cubic zinc monoselenide; PBEsol0; theoretical smallest direct gap: 2.707 eV; vs experiment: band gap = 2.58 eV (sphalerite, at Γ)
GaSbSeTe₂ in R3m; PBE; density of states within about 0.2 eV of the Fermi level: 0.181 states/eV per atom
TiSnS₄ in P3̄m1, -0.8% isotropic strain within the (0001) plane; PBE+D3(BJ); lowest optical phonon at the zone centre (negative if imaginary): 33.90 cm⁻¹
SiO₂ (silicon(IV) oxide) in P6₂22, +2% isotropic strain within the (101̄0) plane; rVV10; theoretical band gap: 5.14 eV; vs experiment: unstrained SiO2 (phase not stated): band gap = 9.0 eV (300 K)
Li2PdH4 in I4/mmm; PBE; elastic constant C33: 65.45 GPa; elastic constant C44: 4.08 GPa; Poisson's ratio (Hill average): 0.316
GdYSi₄ in I4̄m2; PBEsol; volume: 18.8 Å³/atom
GeSi₂O₆ in C222, -1.5% isotropic strain within the (001) plane; PBE; energy relative to the unstrained cell: 2.673 meV/atom; mean in-plane stress, positive in tension: -1.747 GPa
ZrN (zirconium(III) nitride) in P6₃/mmc, -1.5% isotropic strain within the (112̄0) plane; LDA (remark: doubtful); mean Fermi velocity: 4.956 10⁵ m/s